Calculated properties

Task: estimate the DFT-PBEsol result for Hf3Cr2N5 [I4/mmm].
Answer: transverse speed of sound in a polycrystal 3.740 km/s and elastic Debye temperature 563.1 K

Q: What does DFT (r2SCAN) give for Cs4IrSO3 [Cm]?
A: The transverse speed of sound in a polycrystal is 1.299 km/s and the elastic Debye temperature is 141.0 K.

Task: estimate the PET-OMat-S (machine-learned potential) result for NbVAu [Cmmm].
Answer: transverse speed of sound in a polycrystal 2.008 km/s and elastic Debye temperature 265.4 K

Task: estimate the DFT-PBEsol result for K2PtI3Br [Amm2].
Answer: transverse speed of sound in a polycrystal 1.118 km/s and elastic Debye temperature 109.5 K